Computed values

gaseous PMe2(NiPr2) (name: (diisopropylamino)dimethylphosphine) was studied in ωB97M-V//ωB97X-D3(BJ), where its N 2p character of the orbital vacated on vertical ionization equals 69 %, its C 2p character of the orbital vacated on vertical ionization equals 21 %, its C 2s character of the orbital vacated on vertical ionization equals 4 % and its r$_{rms}$ (ionized orbital, vertical ionization) equals 1.7 Å.
Within PBEsol on HSE06 geometries, a fluorine–yttrium defect pair (FO–YGe) in alpha-quartz germanium oxide (space group P3$_1$21) (charge +1, spin 1/2, about C1 symmetry, nucleus: O with 1 Ge at 1.71 Å and 1 Y at 2.05 Å, 2.85 Å from the atom with the most spin) is found to have a ¹⁷O Fermi contact term of -9.96 MHz, an electron–nuclear dipolar coupling constant T for ¹⁷O (A∥ = A$_{iso}$ + 2T) of -18.3 MHz, a ¹⁷O C$_Q$ of -4.87 MHz and a N↑ − N↓ in the atom's Voronoi cell of 0.120 electrons.